Computed values

one added water molecule (whole or as two hydroxyls) in amorphous Ga-Zn oxide (Ga:Zn = 5:1) by DD-PBE0 (remark: a learned potential made the glass; not checked against measurements, and a related check on crystals missed) -> standard deviation over sites beside voids of the energy as two hydroxyls minus that as the intact molecule 0.29 eV